Computed values

According to r2SCAN+rVV10 shifted to the HSE06 gap, CuC2N3 [Cmcm, No. 63] has a zero-frequency electronic refractive index of 2.07, a high-frequency dielectric constant of 4.28, a 589 nm refractive index of 2.16, a long-wavelength Δn of 0.896, a birefringence at a wavelength of 589 nm of 0.989 and an Abbe number V_d of 15.
According to DFT (r2SCAN), La4Pt3Te [P63/mmc] (remark: metallic, and in good metals electrons carry most of the heat) has a K/G of 2.42, a longitudinal elastic wave velocity (v_l) of 3.49 km s⁻¹, a transverse acoustic velocity of 1.80 km s⁻¹, a Debye sound velocity v_D of 2.02 km s⁻¹, a Debye temperature θ_D of 195 K and a κ_min of 0.42 W/(m K).